{"compound": "SnTa₂Se₄", "space_group": "R3̄m, No. 166", "method": "r2SCAN+rVV10", "formation energy from the elements [eV atom⁻¹]": -0.80}
{"compound": "PbSiO₄", "space_group": "I4₁/amd, No. 141", "method": "hybrid DFT (HSE06)", "calculated minimum vertical gap between the valence and conduction bands [eV]": 1.93, "calculated band gap including spin-orbit coupling [eV]": 1.96}
{"compound": "NiSi₄", "space_group": "R3̄m, No. 166", "system": "no spin", "method": "DFT (r2SCAN)", "volume per atom [Å3/atom]": 15.4}
{"compound": "ilmenite cadmium metastannate", "method": "r2SCAN with independent particles and r2SCAN's gap, at long wavelengths", "long-wavelength birefringence in the independent-particle approximation": 0.032, "static refractive index in the independent-particle approximation": 2.08}
{"compound": "K4BeSb2", "space_group": "R-3m", "method": "hybrid DFT (HSE06)", "calculated minimum vertical gap between the valence and conduction bands [eV]": 1.69}
{"compound": "KLiBaZnF₆", "space_group": "F4̄3m, No. 216", "method": "r2SCAN, of the electrons alone, at long wavelengths", "optical refractive index": 1.529, "optical anisotropy Δn": 0.000}
{"compound": "lithium tetrafluoroborate (LiBF₄)", "space_group": "I4₁/a, No. 88", "method": "r2SCAN+rVV10", "magnetic moment per atom [μB/atom]": 0.00}
{"compound": "rubidium chloride (RbCl)", "space_group": "Pm3̄m, No. 221", "experiment": "RbCl (Fm-3m): band gap = 8.3 eV", "method": "hybrid DFT (HSE06)", "calculated minimum vertical gap between the valence and conduction bands [eV]": 6.43}
{"compound": "CaPd₂P₂", "space_group": "I4/mmm, No. 139", "method": "r2SCAN+rVV10", "formation energy from the elements [eV atom⁻¹]": -0.93}
{"compound": "MgCdSn₂O₆", "space_group": "Amm2, No. 38", "method": "a calculation of effective masses (r2SCAN on HSE06's structure, without spin-orbit coupling)", "hole effective mass in the lightest direction [m_0]": 1.44, "energy separation to the next band at the valence band maximum [eV]": 0.29, "smallest vertical gap to the next band up among states near the conduction band edge [eV]": 3.30, "minimum VB1–VB2 splitting over states near the VBM [eV]": 0.24}
{"compound": "K₂Au₃In", "space_group": "Pmma, No. 51", "method": "DFT (r2SCAN)", "transport spin polarization (negative if minority spins dominate) [%]": 0.0, "lowest plasma frequency ω_p along any direction [eV]": 2.21, "maximum plasma frequency over all directions [eV]": 2.31, "bulk resistivity times mean free path, ρ_0λ [10⁻¹⁶ Ω m²]": 70.6, "ρ × λ (best axis) [10⁻¹⁶ Ω m²]": 65.1, "(ρλ)_max (worst axis) [10⁻¹⁶ Ω m²]": 82.0}
{"compound": "Mo₂O₆·H₂O", "space_group": "P1̄, No. 2", "method": "DFT (r2SCAN)", "optical permittivity ε_opt": 4.91}